DFT results

Al2ZnAgLa (space group I-4m2, tetragonal) / r2SCAN / small-sphere absorption in water over the 400–700 nm range 18 μm²/μm³ / small-sphere absorption in water over the 700–1350 nm range 7.3 μm²/μm³
Ir2ZrScCa (space group I-4m2, tetragonal) / r2SCAN / small-sphere absorption in water over the 400–700 nm range 15 μm²/μm³ / small-sphere absorption in water over the 700–1350 nm range 6.8 μm²/μm³
AlGaCa3Ge2 (space group Imm2, orthorhombic) / r2SCAN / small-sphere absorption in water over the 400–700 nm range 11 μm²/μm³ / small-sphere absorption in water over the 700–1350 nm range 5.1 μm²/μm³
AgRh2Sc4 (space group R-3m, rhombohedral) / r2SCAN / small-sphere absorption in water over the 400–700 nm range 19 μm²/μm³ / small-sphere absorption in water over the 700–1350 nm range 6.3 μm²/μm³
Mo5Mn (space group Cmmm) / r2SCAN / small-sphere absorption in water over the 400–700 nm range 9.8 μm²/μm³ / small-sphere absorption in water over the 700–1350 nm range 3.0 μm²/μm³
Ag5Se2S (space group Imm2, orthorhombic) / r2SCAN / small-sphere absorption in water over the 400–700 nm range 11 μm²/μm³ / small-sphere absorption in water over the 700–1350 nm range 14 μm²/μm³
Mn2NiCuSb2 (space group R3m) / r2SCAN / small-sphere absorption in water over the 400–700 nm range 10 μm²/μm³ / small-sphere absorption in water over the 700–1350 nm range 10 μm²/μm³
Mg4NiAu2 (space group R-3m) / r2SCAN / small-sphere absorption in water over the 400–700 nm range 16 μm²/μm³ / small-sphere absorption in water over the 700–1350 nm range 3.7 μm²/μm³
Ba2CmReO6 (space group Fm-3m, cubic) / r2SCAN / small-sphere absorption in water over the 400–700 nm range 4.7 μm²/μm³ / small-sphere absorption in water over the 700–1350 nm range 0.83 μm²/μm³
AlZnNi4Zr2 (space group P-3m1, trigonal) / r2SCAN / small-sphere absorption in water over the 400–700 nm range 15 μm²/μm³ / small-sphere absorption in water over the 700–1350 nm range 6.7 μm²/μm³
Pt3PdMg2Si4 (space group P-4m2, tetragonal) / r2SCAN / small-sphere absorption in water over the 400–700 nm range 23 μm²/μm³ / small-sphere absorption in water over the 700–1350 nm range 5.8 μm²/μm³
RuFe2Ta (space group P4mm, tetragonal) / r2SCAN / small-sphere absorption in water over the 400–700 nm range 9.7 μm²/μm³ / small-sphere absorption in water over the 700–1350 nm range 3.1 μm²/μm³
Al3Zn3Ba (space group P21/m, monoclinic) / r2SCAN / small-sphere absorption in water over the 400–700 nm range 10 μm²/μm³ / small-sphere absorption in water over the 700–1350 nm range 3.6 μm²/μm³
Ta6YC3S6 (space group C2/m, monoclinic) / r2SCAN / small-sphere absorption in water over the 400–700 nm range 16 μm²/μm³ / small-sphere absorption in water over the 700–1350 nm range 10 μm²/μm³
Nb4TaC5 (space group Immm, orthorhombic) / r2SCAN / small-sphere absorption in water over the 400–700 nm range 21 μm²/μm³ / small-sphere absorption in water over the 700–1350 nm range 5.8 μm²/μm³
RuZr2 (space group Cmcm, orthorhombic) / r2SCAN / small-sphere absorption in water over the 400–700 nm range 11 μm²/μm³ / small-sphere absorption in water over the 700–1350 nm range 3.7 μm²/μm³